Computed values

K3PtH5 (space group P4/mbm), Li substituting for Pt, 1 in 4
functional: DFT (PBEsol)
substitution energy: 3.31 eV

NbZr$_3$C$_2$N$_2$ (space group P-6m2, #187)
functional: PBEsol+DMFT
largest lasting moment of a d shell in the paramagnet: 0.000 μB
largest instantaneous moment of a d shell: 1.654 μB

SnBi$_2$FeO$_6$ (space group P2$_1$/c, #14)
functional: DFT (PBEsol)
volume: 12.8 Å³ per atom

γ-tellurium(IV) oxide (space group P2$_1$2$_1$2$_1$, #19), vanadium-on-Te substitution, 1 in 8
functional: r2SCAN meta-GGA
lattice constant a: 4.287 Å
lattice constant b: 5.084 Å
lattice constant c: 8.643 Å
mean distance from the doped site to its 4 nearest neighbours: 1.831 Å
change in volume per atom: -1.093 %

V$_4$SbSe$_8$ (space group F-43m, #216), (001) surface plane, 5.1 Å film
functional: DFT (PBEsol)
work function: 4.79 eV

SnTe (space group Pnma), Al substituting for Sn, 1 in 16
functional: DFT-LDA
remark: doubtful: it includes the strain energy of another functional's geometry
substitution energy: 0.29 eV

ZnCdBeTe$_3$ (space group P3m1, #156)
functional: DFT (PBEsol)
bulk modulus: 49 GPa

AgPt$_5$ (space group P4/mmm, #123)
functional: HSE06 hybrid DFT
theoretical band gap: 0.00 eV

ScY$_3$C$_2$Se$_2$ (space group P3m1, #156), (11-20) surface plane, 7.3 Å film
functional: r2SCAN+D3(BJ)-ATM
ionization potential: 3.75 eV

PtHfS$_3$Se, P-on-Se substitution in a sheet, 25% P
functional: DFT-LDA
remark: doubtful
electron affinity: 5.83 eV

Zn$_3$CdMg$_3$O$_7$ (space group Cm, #8), neutral Mg vacancy defect (site 1 of 3), 28-atom cell
functional: HSE06 hybrid DFT
remark: doubtful: the run may have ended in a false, metastable or unconverged electronic or spin state
net spin moment of the cell: 2 μB

gamma-In$_4$Ag$_9$, neutral Ag vacancy defect (site 5 of 6), 52-atom cell, Ag-rich
functional: SOGGA
remark: doubtful
formation energy: 0.69 eV

Nb$_2$Ta, (001)-oriented film, about 10 Å thick, with Ni for the outermost Nb
functional: SCAN+rVV10
remark: doubtful: the cell isn't fully relaxed
density of states within about 0.2 eV of the Fermi level: 1.117 states/eV per atom

Hf$_3$Y$_5$As$_8$ (space group R-3m, #166), P-on-As substitution (next to 3 Hf and 3 Y), 1 in 16
functional: DFT-LDA
remark: doubtful: it includes the strain energy of another functional's geometry
substitution energy: -0.31 eV

LiRhGa2 (space group Fm-3m), neutral Rh vacancy, 64-atom cell, from the pure elements
functional: HSE06 hybrid DFT
remark: doubtful: it includes the strain energy of another functional's geometry
formation energy: 2.15 eV

ScMg$_2$SbO$_6$ (space group R3, #146), neutral Sb vacancy defect, 40-atom cell
functional: r2SCAN meta-GGA
net spin moment of the cell: 5 μB
largest spin moment on one atom: 0.747 μB

MnMg$_4$STe$_4$ (space group I-4, #82), (100) surface plane, 9.8 Å film
functional: HISS
theoretical band gap: 2.19 eV

Al$_7$Cu (space group Cm, #8), Pb-on-Al substitution (next to 8 Al and 4 Cu), 1 in 42
functional: DFT-LDA
density of states within about 0.4 eV of the Fermi level: 0.348 states/eV per atom

AlZnY$_2$ (space group Fm-3m, #225), Mg-on-Zn substitution, 1 in 8
functional: HSE06 hybrid DFT
substitution energy: 0.33 eV

ordered InTe$_{0.5}$Se$_{0.25}$S$_{0.25}$ (space group R3m, #160), I-on-Te substitution (site 2 of 2), 1 in 8
functional: PBEsol+D3
remark: doubtful: it includes the strain energy of another functional's geometry
substitution energy: 0.03 eV

Bi2CN17 (space group P1), middle pair
functional: r2SCAN+D4
net spin moment of the cell: 2 μB
largest spin moment on one atom: 0.393 μB

Mo$_2$WNb (space group F-43m, #216), (110) surface plane, 6.7 Å film
functional: r2SCAN+SOC
density of states within about 0.2 eV of the Fermi level: 1.022 states/eV per atom

RuSeTe (space group P2$_1$/c, #14), (010) surface plane, 12.3 Å film
functional: optB86b-vdW
remark: doubtful: it includes the strain energy of another functional's geometry
surface energy: 1.29 J/m²

Al$_2$Sr (space group P6/mmm, #191), (11-20) surface plane, 11.6 Å film
functional: DFT-LDA
work function: 3.88 eV